First-principles data

Task: estimate the MACE-MPA-0 (machine-learned potential) result for Rb2Pt3S4 [No. 69] (under biaxial strain of -2% in the (001) plane) (remark: doubtful: it relaxed to a cell whose proportions differ from the given one's by over 8%).
Answer: energy difference ΔE with respect to the unstrained lattice 5.981 meV/atom and average in-plane stress (σxx + σyy)/2 (tensile > 0) -1.926 GPa

Task: estimate the PBEsol result for Na2ScCrO4 [P2/m].
Answer: enthalpy of formation -2.4 eV/atom

Q: What does HSE06 give for CdZn3O4 [P-4m2] (-2.25% biaxial strain in the (001) plane)?
A: The 589 nm reflectivity is 13.10 %, the index of refraction at 589 nm is 2.078, the imaginary refractive index (589 nm) is 0.302, the index of refraction at 193 nm is 1.868 and the imaginary refractive index (193 nm) is 0.353.

Task: estimate the PBEsol result for Ba2PdNiSb2 [No. 187].
Answer: bulk modulus K 57 GPa

Q: What does PBEsol give for kesterite-type CZGeS?
A: The bulk modulus K is 86 GPa.

Q: What does r2SCAN+rVV10 give for Sr2NiSeO6 [No. 87] (remark: not the ground state)?
A: The calculated band gap is 1.1 eV.

Task: estimate the r2SCAN result for VPdN2 [No. 122].
Answer: cell volume per atom 12 Å³ per atom

Task: estimate the MACE-MPA-0 (machine-learned potential) result for Hf5ZrSe3 [No. 146].
Answer: enthalpy of formation -0.7 eV/atom

Q: What does HSE06+D3(BJ) give for C8H5ClAs4 [P-1] (remark: doubtful: it includes the strain energy of another functional's geometry)?
A: The enthalpy of formation is 0.4 eV/atom.

Q: What does r2SCAN give for TaFeGa5 [No. 123] (under biaxial strain of -2.25% in the (001) plane)?
A: The unit cell dimension a is 3.947 Å, the unit cell dimension c is 6.652 Å, the D_calc is 9.380 g cm⁻³, the mean nearest-neighbour distance is 2.492 Å, the smallest first-neighbour distance of tantalum is 2.791 Å and the maximum distance from Ta to its first-shell neighbors is 2.817 Å.

Task: estimate the PBEsol result for ordered CdS0.5Te0.5 [No. 123].
Answer: near-Fermi-level density of states (DOS, window half-width ≈ 0.2 eV) 0.240 states/eV per atom and mean Fermi velocity ⟨vF⟩ 5.335 10⁵ m/s

Task: estimate the r2SCAN result for ScCr5 [No. 12].
Answer: θD from elastic constants 467.8 K

Task: estimate the PBEsol result for delafossite PdCoO2 (uniaxial strain ∥ [0001]: +2%, transverse dimensions constant).
Answer: near-Fermi-level density of states (DOS, window half-width ≈ 0.2 eV) 0.203 states/eV per atom, mean Fermi velocity ⟨vF⟩ 4.338 10⁵ m/s, energy difference ΔE with respect to the unstrained lattice 6.593 meV/atom and uniaxial stress (tension positive) 10.72 GPa

Q: What does MACE-MPA-0 (machine-learned potential) give for iron digermanide [No. 140] (+2% [100] uniaxial strain)?
A: The energy difference ΔE with respect to the unstrained lattice is 2.906 meV/atom and the uniaxial stress (tension positive) is 3.186 GPa.

Task: estimate the PBEsol result for Hg3Pb2S2Te3 [No. 8].
Answer: conduction-band effective mass 0.21 m₀

Q: What does Hartree-Fock give for Be2Zn5S7 [No. 160] (under biaxial strain of +2% in the (0001) plane)?
A: The calculated band gap is 10.6 eV.